{"compound": "ordered ZrGe0.5Si0.5O4", "space_group": "I-4", "system": "hafnium-for-zirconium substitution (HfZr) (site 2 of 2), 1 in 4", "method": "DFT-PBE", "remark": "doubtful", "substitution energy [eV]": -0.06}
{"compound": "Ti", "system": "(111) film, about 14 Å thick, with Ta for the outermost Ti", "method": "DFT-PBE", "work function [eV]": 4.95}